{"formula": "Ag3AuSn2", "sg": "P-3m1", "xc": "DFT-HSE06", "formation energy from the elements [eV per atom]": 0.07}
{"formula": "ZrInSeS", "sg": "R3m, no. 160", "xc": "DFT-r2SCAN", "formation energy from the elements [eV per atom]": -1.22}
{"formula": "Ca₅AsP₇", "sg": "Cm, no. 8", "xc": "rev-vdW-DF2", "remark": "doubtful: it includes the strain energy of another functional's geometry", "formation energy from the elements [eV per atom]": -0.96}
{"formula": "TiRuNi₂", "sg": "P4/mmm, no. 123", "xc": "DFT (LDA)", "formation energy from the elements [eV per atom]": -0.40}
{"formula": "SrYAuSeTe₂", "sg": "Cmcm, no. 63", "xc": "DFT-r2SCAN", "formation energy from the elements [eV per atom]": -1.48}
{"formula": "CuCd₂InS₄", "sg": "I4̄2m, no. 121", "xc": "SCAN", "remark": "doubtful: it includes the strain energy of another functional's geometry", "formation energy from the elements [eV per atom]": -0.71}
{"formula": "InGa₂Al₃As₆", "sg": "P3m1, no. 156", "xc": "PET-OMAD-S (machine-learned potential)", "formation energy from the elements [eV per atom]": -0.33}
{"formula": "LuInSe₂", "sg": "Cm, no. 8", "xc": "DFT-HSE06", "formation energy from the elements [eV per atom]": -1.40}
{"formula": "SrCaAu2", "sg": "Amm2", "xc": "vdW-DF-cx", "remark": "doubtful: it includes the strain energy of another functional's geometry", "formation energy from the elements [eV per atom]": -0.76}
{"formula": "V₂PdAgS₄", "sg": "P3̄m1, no. 164", "xc": "DFT-r2SCAN", "formation energy from the elements [eV per atom]": -0.84}
{"formula": "Cd₄HgS₂Se₃", "sg": "R3m, no. 160", "xc": "DFT-PBEsol", "formation energy from the elements [eV per atom]": -0.52}
{"formula": "Y₆Pd₂LiZn₃", "sg": "I4mm, no. 107", "xc": "DFT-HSE06", "formation energy from the elements [eV per atom]": -0.55}
{"formula": "AlGa₃Sb₂Bi₂", "sg": "Fmm2, no. 42", "xc": "MACE-MPA-0 (machine-learned potential)", "formation energy from the elements [eV per atom]": -0.07}
{"formula": "CdAlPSe", "sg": "R3m, no. 160", "xc": "PET-MAD-S 1.6 (machine-learned potential)", "formation energy from the elements [eV per atom]": -0.70}
{"formula": "InAl₄Sb₃As₂", "sg": "R3m, no. 160", "xc": "DFT-PBEsol", "formation energy from the elements [eV per atom]": -0.18}
{"formula": "HgIn₂Se₂Te₂", "sg": "C2, no. 5", "xc": "DFT-PBEsol", "formation energy from the elements [eV per atom]": -0.34}